We ran r2SCAN on a crystalline Ir$_3$Ag/amorphous ZrO$_2$ stack, with 7 O/nm² at the interface (remark: a learned potential made the glass; this method failed its lab check) and found that its effective work function is 5.792 eV.
When ML PtSe$_2$/TiTe$_2$ is calculated with r2SCAN+rVV10 with HSE06 band edges (remark: this method failed a lab check: a barrier's change between two contacts, against spectra), the electron barrier is 0.885 eV and the hole barrier is 0.856 eV.